{"formula": "NpNbO4", "sg": "C2/c", "xc": "r2SCAN", "elongation of the equilibrium shape": 1.07, "flatness of the equilibrium shape": 1.27, "share of the equilibrium shape on its main form of face [%]": 25, "mean surface energy of the equilibrium shape [J/m²]": 0.97, "formation energy of a 5 nm particle [eV per atom]": -3.171, "sphericity of the equilibrium shape": 0.927}
{"formula": "Ag5Sb", "sg": "Cmmm", "xc": "r²SCAN+rVV10", "elongation of the equilibrium shape": 1.01, "flatness of the equilibrium shape": 1.08, "mean surface energy of the equilibrium shape [J/m²]": 0.991, "formation energy of a 5 nm particle [eV per atom]": 0.175, "sphericity of the equilibrium shape": 0.96}
{"formula": "V3GaC", "sg": "Cmcm", "xc": "r2SCAN", "elongation of the equilibrium shape": 1.05, "flatness of the equilibrium shape": 1.162, "share of the equilibrium shape on its main form of face [%]": 40, "mean surface energy of the equilibrium shape [J/m²]": 2.43, "formation energy of a 5 nm particle [eV per atom]": -0.248, "sphericity of the equilibrium shape": 0.92}
{"formula": "YZrSn", "sg": "P4/nmm", "xc": "r2SCAN", "elongation of the equilibrium shape": 1, "flatness of the equilibrium shape": 1.636, "share of the equilibrium shape on its main form of face [%]": 46, "mean surface energy of the equilibrium shape [J/m²]": 1.07, "formation energy of a 5 nm particle [eV per atom]": -0.466, "sphericity of the equilibrium shape": 0.87}
{"formula": "Y5Ir2O12", "sg": "C2/m", "xc": "r²SCAN+rVV10", "elongation of the equilibrium shape": 1.138, "flatness of the equilibrium shape": 1.18, "share of the equilibrium shape on its main form of face [%]": 41, "mean surface energy of the equilibrium shape [J/m²]": 1.45, "formation energy of a 5 nm particle [eV per atom]": -2.765, "sphericity of the equilibrium shape": 0.91}
{"formula": "Zr4CN3", "sg": "R-3m", "xc": "r2SCAN", "elongation of the equilibrium shape": 1, "flatness of the equilibrium shape": 1, "share of the equilibrium shape on its main form of face [%]": 95.6, "mean surface energy of the equilibrium shape [J/m²]": 1.63, "formation energy of a 5 nm particle [eV per atom]": -1.545, "sphericity of the equilibrium shape": 0.81}
{"formula": "Bi2InO5", "sg": "Pnma", "xc": "r2SCAN", "remark": "with most of the surface rearranged", "elongation of the equilibrium shape": 1.02, "flatness of the equilibrium shape": 1.226, "share of the equilibrium shape on its main form of face [%]": 36, "mean surface energy of the equilibrium shape [J/m²]": 0.50, "formation energy of a 5 nm particle [eV per atom]": -1.244, "sphericity of the equilibrium shape": 0.92}
{"formula": "Sc5Sn3", "sg": "P6_3/mcm", "xc": "r2SCAN", "elongation of the equilibrium shape": 1, "flatness of the equilibrium shape": 1.206, "share of the equilibrium shape on its main form of face [%]": 33, "mean surface energy of the equilibrium shape [J/m²]": 1.28, "formation energy of a 5 nm particle [eV per atom]": -0.518, "sphericity of the equilibrium shape": 0.95}